Computed values

At the HSE06 on r²SCAN geometries level, a Zn atom (bonded to 3 O; to 4 O without the defect; 2.14 Å from the defect) at an O vacancy (charge 0; the missing O was bonded to 1 In and 3 Zn; nearest metals In at 1.4 Å, Zn at 1.7 Å, Zn at 2.1 Å, Zn at 2.4 Å and Ga at 3.7 Å) in amorphous InGaZnO4 cooled from the melt at 270 K/ps (remark: such values missed their lab check; a learned potential made the glass) shows a quadrupole coupling C_Q of ⁶⁷Zn of 41.2 MHz.
At the r²SCAN+rVV10 level, SiMe3(NEt2) adsorbed on amorphous SiO2 with 4.1 F per nm² (coverage 0.69 per nm², intact) (remark: one small patch, and a learned potential made the glass; the surface is metastable, as it has a lower form) shows a deformation energy of the surface of 0.01 eV, a deformation energy of the adsorbate of 0.07 eV, an interaction energy of the deformed adsorbate and surface of -0.73 eV and a nonlocal dispersion term of the adsorption energy of -0.55 eV.